First-principles data

| compound | space group | method | E_form [eV/atom] |
|---|---|---|---|
| Sr2GaSi | P21/m | r²SCAN | -0.53 |